Computed values

MoO2Br2* → MoO2Br* + Br* on Mo(110) already carrying 5.3 × 10¹⁴ H adatoms/cm², A = 1.12 nm²; harmonic transition-state theory on RPBE//rev-vdW-DF2 (remark: it may split as it lands; may be too fast, as any rise to the separated fragments isn't counted); log₁₀ of the forward rate constant k_f (s⁻¹) at 200 °C 8.0; log₁₀ of the forward rate constant k_f (s⁻¹) at 300 °C 8.8; log₁₀ of the forward rate constant k_f (s⁻¹) at 400 °C 9.3
reaction Ru(C6H6)(chd)* + O* → Ru(C6H6)* + cyclo[CH(O)CH2CH2CHCHCH]* on Ru(0001) precovered with 5.0 O per nm², 1.59 nm² cell, chd: 1,3-cyclohexadiene; harmonic transition-state theory on r2SCAN+rVV10//rev-vdW-DF2 (remark: the same calculation in rev-vdW-DF2 missed its lab check on clean surfaces' barriers; only an estimate, as no saddle converged; may be too fast, as any rise to the separated fragments isn't counted); log10 of the forward rate coefficient in s⁻¹ per surface site at 200 °C, for unit coverages of the reactants -37.0; log10 of the forward rate coefficient in s⁻¹ per surface site at 300 °C, for unit coverages of the reactants -28.1; log10 of the forward rate coefficient in s⁻¹ per surface site at 400 °C, for unit coverages of the reactants -21.9